MgPd2Pt (P4/mmm, no. 123); PBEsol; Debye temperature (elastic) 303.3 K
CuNb (P4/mmm, no. 123); BEEF-vdW; Debye temperature (elastic) 328.5 K
PtPdCoNi (Imma); EAM (force field); Debye temperature (elastic) 303.1 K
SrGeF6 (strontium hexafluorogermanate) (R-3m, no. 166); PBEsol+U; Debye temperature (elastic) 302.1 K